DFT results

[HSE] regular As-As bond with added H near the interface of Al2O3 on As-terminated In0.5Ga0.5As(001), 1.2 Å below the upper Al2O3/As-terminated In0.5Ga0.5As(001) interface (interface 1), in the In0.5Ga0.5As (remark: one site in one model; one charge is only metastable; includes a wider rearrangement of the stack; this method missed its lab check): transition level above valence band of In0.5Ga0.5As (+2/+1) = -0.93 eV